Calculated properties

* Heusler MnNi2Sn [Fm-3m]: PBEsol theoretical VBM–CBM gap 0.0 eV
* InGa4Sb5 [R3m]: PBE theoretical VBM–CBM gap 0.0 eV
* Cu4I3Br [P-43m]: PBE0 theoretical VBM–CBM gap 3.2 eV
* H4SnN2F2 [C2/m, monoclinic], 2D sheet, 1 layer thick: r2SCAN+D3(BJ) theoretical VBM–CBM gap 4.3 eV
* LiTaO3 [C2/m]: PBEsol theoretical VBM–CBM gap 4.2 eV; vs experimental value: LiTaO3 (R3c): band gap = 4.7 eV
* ZrSi2N4 [I-42d, tetragonal]: HSE06@PBE theoretical VBM–CBM gap 4.2 eV
* CoCuSi2 [Pmc2_1, orthorhombic], (010) slab, 11.5 Å thick film: PBE theoretical VBM–CBM gap 0.0 eV
* wurtzite zinc oxide: HSE06@PBE theoretical VBM–CBM gap 2.6 eV; vs experimental value: band gap = 3.2 eV (bulk)
* In4AlSbAs4 [P1, triclinic]: PBE theoretical VBM–CBM gap 0.0 eV
* SnGeSi2O8 [P1]: HSE06@PBE theoretical VBM–CBM gap 4.9 eV
* Ta2WMo [Immm], (010) surface, 9.2 Å film: PBEsol theoretical VBM–CBM gap 0.0 eV
* SrSi2 (strontium disilicide), slab model of the (001) surface, thickness: approx. 8 Å: PBEsol theoretical VBM–CBM gap 0.0 eV
* ZnSiN2 [P3m1], (11-20) surface, 9.1 Å film: PBEsol theoretical VBM–CBM gap 1.1 eV
* zinc-blende ZnSe [F-43m], (110) surface, 14.2 Å film: HSE06@PBE theoretical VBM–CBM gap 2.5 eV; vs experimental value: bulk ZnSe (F-43m): band gap = 2.7 eV (bulk)
* Pb5SSe2Te2 [R3m, rhombohedral], (11-20) slab, 6.6 Å thick film: PBE0 theoretical VBM–CBM gap 1.6 eV
* CsGaTe2 [C2/c, monoclinic]: revPBE theoretical VBM–CBM gap 1.5 eV
* Zn3STe2 [Cm, monoclinic], (010) slab, 18.9 Å thick film: PBE theoretical VBM–CBM gap 1.2 eV
* InGaO3 [R32, rhombohedral]: HSE06@PBE theoretical VBM–CBM gap 2.9 eV; vs experimental value: InGaO3 (β-Ga2O3 type, C2/m): band gap = 3.3 eV (approximate)
* CsSrBr3 (cesium strontium bromide) [Cm, monoclinic]: GW (G₀W₀@PBE) theoretical VBM–CBM gap 6.6 eV
* Sb2S3 (antimony trisulfide) [Pnma, orthorhombic]: LDA theoretical VBM–CBM gap 1.1 eV; vs experimental value: band gap = 1.7 eV (antimonite)
* anhydrite (calcium sulfate): r2SCAN+D3(BJ) theoretical VBM–CBM gap 6.9 eV
* InGa2Sb3 [P3m1, trigonal], (11-20) slab, 6.6 Å thick film: revPBE+D3 (remark: doubtful: the gap is so narrow that the bands may be crossed or inverted) theoretical VBM–CBM gap 0.1 eV
* Al3Ga3As4Sb2 [Cm]: PBE theoretical VBM–CBM gap 0.5 eV
* SrCo2P2 [I4/mmm, tetragonal]: r2SCAN theoretical VBM–CBM gap 0.0 eV